{"formula": "Zn2Ga10Sn", "sg": "Fmmm", "xc": "r²SCAN", "color coordinate L*": 96, "colour parameter a*": 0.00, "yellowness (b*)": 0.00, "CIE 1976 a,b chroma": 0.00}
{"formula": "NiRu4Ir5 intermetallic", "sg": "P4/mmm, No. 123", "xc": "r²SCAN", "color coordinate L*": 89, "colour parameter a*": 0.00, "yellowness (b*)": 0.00, "CIE 1976 a,b chroma": 0.00}
{"formula": "ZnIn4Ga5 intermetallic", "sg": "C2, No. 5", "xc": "r²SCAN", "color coordinate L*": 95, "colour parameter a*": 0.00, "yellowness (b*)": 0.00, "CIE 1976 a,b chroma": 0.00}
{"formula": "ZnAl5 intermetallic", "sg": "Amm2, No. 38", "xc": "r²SCAN", "color coordinate L*": 97, "colour parameter a*": 0.00, "yellowness (b*)": 0.00, "CIE 1976 a,b chroma": 0.00}
{"formula": "SrNi2Cu intermetallic", "sg": "R-3m, No. 166", "xc": "r²SCAN", "color coordinate L*": 78, "colour parameter a*": -2, "yellowness (b*)": 3, "CIE 1976 a,b chroma": 4}
{"formula": "calcium silver gold silicide (Ca2AgAu4Si3)", "sg": "P-4m2, No. 115", "xc": "r²SCAN", "color coordinate L*": 79, "colour parameter a*": -1, "yellowness (b*)": 2, "CIE 1976 a,b chroma": 2}
{"formula": "barium gold gallium silicide (Ba2Au6GaSi)", "sg": "Fm-3m, No. 225", "xc": "r²SCAN", "color coordinate L*": 64, "colour parameter a*": 21, "yellowness (b*)": -4, "CIE 1976 a,b chroma": 22}
{"formula": "CuAu6Zn5 intermetallic", "sg": "Cmmm, No. 65", "xc": "r²SCAN", "color coordinate L*": 85, "colour parameter a*": 12, "yellowness (b*)": 7, "CIE 1976 a,b chroma": 14}
{"formula": "C49 TiSi2", "sg": "Cmcm", "xc": "r²SCAN", "color coordinate L*": 77, "colour parameter a*": 0.00, "yellowness (b*)": 1, "CIE 1976 a,b chroma": 1}
{"formula": "ScNiIrSn", "sg": "F-43m", "xc": "r²SCAN", "color coordinate L*": 70, "colour parameter a*": 2, "yellowness (b*)": -4, "CIE 1976 a,b chroma": 4}
{"formula": "Y6RuGa2", "sg": "P-62m", "xc": "r²SCAN", "color coordinate L*": 73, "colour parameter a*": 0.00, "yellowness (b*)": -2, "CIE 1976 a,b chroma": 3}
{"formula": "Mg3Zn8In intermetallic", "sg": "P3m1, No. 156", "xc": "r²SCAN", "color coordinate L*": 93, "colour parameter a*": -1, "yellowness (b*)": -1, "CIE 1976 a,b chroma": 1}
{"formula": "thallium telluride (TlTe)", "sg": "I4/mcm, No. 140", "xc": "r2SCAN+rVV10", "color coordinate L*": 75, "colour parameter a*": 0.00, "yellowness (b*)": -2, "CIE 1976 a,b chroma": 2}
{"formula": "Ni3Bi2S2", "sg": "R-3m", "xc": "r²SCAN", "color coordinate L*": 79, "colour parameter a*": 0.00, "yellowness (b*)": 0.00, "CIE 1976 a,b chroma": 0.00}
{"formula": "Sc3GaAl2", "sg": "P4/mmm", "xc": "r²SCAN", "color coordinate L*": 82, "colour parameter a*": 0.00, "yellowness (b*)": 4, "CIE 1976 a,b chroma": 4}
{"formula": "MgPtAu intermetallic", "sg": "Cmcm, No. 63", "xc": "r²SCAN", "color coordinate L*": 82, "colour parameter a*": 0.00, "yellowness (b*)": 7, "CIE 1976 a,b chroma": 7}